Calculated properties

We ran optB88-vdW+U on ordered YHf<sub>0.5</sub>Ti<sub>0.5</sub>NO<sub>2</sub> (space group C2) (remark: doubtful: the cell and its end members may not have kept one structure) and found that its formation energy referenced to the I212121 phases of YTiNO<sub>2</sub> and YHfNO<sub>2</sub> is 3.899 meV/atom.